Q: What does r2SCAN meta-GGA give for BaSrPt4Sn2 intermetallic [P-6m2, #187]?
A: The resistivity–mean free path product along the worst axis is 118 ×10⁻¹⁶ Ω m².

Q: What does r2SCAN meta-GGA give for Zr3Cu intermetallic [Imm2, #44]?
A: The real dielectric function ε_1(633 nm) is -3.4 and the imaginary permittivity ε″ at 633 nm is 22.